First-principles data

BaO4S (No. 62), neutral sulfur-site vacancy (V_S), pure-element reservoirs, 48-atom supercell; PBEsol; E_form 13.9 eV